Li4SSe(101) slab in #123, thickness t = 6.7 Å
functional: vdW-DF2
valence band maximum below the vacuum level: 4.90 eV

Cs2Ag2TiTe4 in #3
functional: PBEsol
a-axis lattice constant: 6.462 angstrom
b: 6.443 angstrom
cell length c: 8.128 angstrom
density ρ: 5.560 g/cm^3
mean NN distance: 2.926 angstrom
average distance from Ag to its 4 nearest neighbors: 2.772 angstrom

WIr2Co in #38, indium substitutional on iridium (site 3 of 3), substituted fraction x = 1/16
functional: r2SCAN
electronic density of states near the Fermi level (within about 0.4 eV): 0.508 states/eV per atom
DOS spin polarization near EF: 8.10 %
largest single-site spin moment (m_max): 1.477 μB

Pd2Sn4Sb in #166
functional: OFR2
electronic density of states near the Fermi level (within about 0.2 eV): 0.507 states/eV per atom

Ga7P2As2Sb3 in P1
functional: r2SCAN
a-axis lattice constant: 4.108 angstrom
b: 5.766 angstrom
cell length c: 14.86 angstrom

BaMg2Au3 in #123
functional: r2SCAN
electronic density of states near the Fermi level (within about 0.4 eV): 0.416 states/eV per atom

Ag3AsO4 in P-43n
functional: LDA
electronic density of states near the Fermi level (within about 0.4 eV): 0.319 states/eV per atom

CdZn2SeTe2(100) slab in #119, thickness t = 8.6 Å
functional: HSE06
mean NN distance: 2.566 angstrom
vertical distance between the film's topmost and bottommost nuclei: 7.014 angstrom
smallest interatomic separation: 2.415 angstrom